Calculated properties

CClBr + Cl⁺ dissociation channel of isolated CCl2Br⁺ | ωB97M-V//ωB97X-D3(BJ) (remark: not checked against measurements) | 0 K dissociation energy 7.99 eV